When the recoil ejection of SiBr from the surface of H-terminated Si(100)-(2×1) (initially one H per dimer atom) with 6.8 H atoms per nm² replaced by Br (kick along the outward normal to the group SiBr as a whole, which has 3 Si-Si bonds to the surface and whose Si lies 2.10 Å below the highest atom, 1.18 nm² cell at 0 K, one trajectory after a recoil of 16.44 eV) is calculated with r2SCAN molecular dynamics, the SiBr displacement along the outward normal at t = 82.05 fs is 3.58 angstrom, the SiBr displacement along the outward normal at t = 96.02 fs is 4.07 angstrom, the SiBr displacement along the outward normal at t = 110.94 fs is 4.58 angstrom, the SiBr displacement along the outward normal at t = 123.7 fs is 5.02 angstrom and the SiBr displacement along the outward normal at t = 139.19 fs is 5.54 angstrom.